Calculated properties

At the DFT (r2SCAN) level, ZrTa2C3 (Fddd) shows a total magnetic moment per atom of 0.00 μB/atom.